First-principles data

La$_{2}$Rh$_{3}$PdSn$_{2}$ (space group P3m1) by r²SCAN -> real dielectric function ε$_{1}$(633 nm) -1.6, imaginary dielectric function ε$_{2}$(633 nm) 16
ScPd$_{8}$ (space group I4/mmm) by r²SCAN (remark: metallic, and in good metals electrons carry most of the heat) -> bulk-to-shear modulus ratio 3.19, speed of sound (longitudinal) 4.76 km/s, transverse sound velocity 2.24 km/s, v$_{m}$ 2.52 km/s, Θ$_{D}$ 302 K, lower limit of lattice thermal conductivity 0.83 W m-1 K-1
Rb$_{2}$YPuTe$_{4}$ (space group P2/m) by r2SCAN+rVV10 -> abs(m$_{spin}$) on Pu (SOC) 4.79 μB
Ba2Fe2O5 (space group P4/mmm) by r2SCAN+U -> nearest-neighbour Fe–O distance 1.89 Å, nearest-neighbour Ba–O distance 2.73 Å
LiLa$_{2}$Te$_{4}$ (space group P2$_{1}$/m) by HSE06 -> calculated energy band gap 0.00 eV
V$_{4}$SnC$_{2}$P (space group P$\bar{6}$m2) by r²SCAN -> shear modulus of elasticity 106 GPa, Young modulus 267 GPa, Poisson ratio (ν) 0.26, crystallographic density D$_{x}$ 6.41 g/cm3, B 182 GPa, universal anisotropy index (5G_V/G$_{R}$ + K$_{V}$/K$_{R}$ − 6) 0.01
Cu$_{3}$Si (space group C2/m) by r²SCAN -> partial DOS of Cu 3d states at E$_{F}$ per eV and Cu atom 0.081, partial DOS of Si 3p states at E$_{F}$ per eV and Si atom 0.32
Cr$_{4}$OF$_{11}$ (space group P1) by r2SCAN+U -> effective DOS N$_{v}$ (T = 300 K) 1.4e+21 per cm³, splitting between the top valence band and the next same-spin band 0.22 eV, absolute energy difference between the majority- and minority-spin VBMs 2.05 eV
Gd$_{3}$Y$_{13}$O$_{24}$ (space group P1) by r²SCAN -> 44 component of the elastic stiffness tensor in Voigt notation 66.9 GPa, 55 component of the elastic stiffness tensor in Voigt notation 60.6 GPa, 66 component of the elastic stiffness tensor in Voigt notation 60.5 GPa, 14 component of the elastic stiffness tensor in Voigt notation 0.0 GPa, 15 component of the elastic stiffness tensor in Voigt notation 0.0 GPa, 16 component of the elastic stiffness tensor in Voigt notation 0.0 GPa
BaLa$_{2}$WO$_{7}$ (space group P2$_{1}$/c) by r²SCAN -> average Bader volume of Ba 22.7 Å3, average Bader volume of La 17.9 Å3, average Bader volume of W 8.6 Å3, average Bader volume of O 13.5 Å3
CaMn(BO$_{3}$)$_{2}$ (space group R$\bar{3}$) by HSE06 -> calculated min. direct gap 3.85 eV
Cs$_{2}$RbGaBr$_{4}$ (space group Imma) by r2SCAN+rVV10 shifted to the HSE06 gap -> E$_{onset}$ (direct absorption, α = 1/μm) 4.37 eV, calculated E$_{onset}$ − E$_{g}$ 0.21 eV, E$_{onset}$ (direct absorption, α = 10/μm) 4.98 eV, direct optical absorption coefficient α at λ = 589 nm 0.00 per μm, ideal solar conversion efficiency of a 0.5 micron thick PV cell without phonon-assisted absorption 0.0 %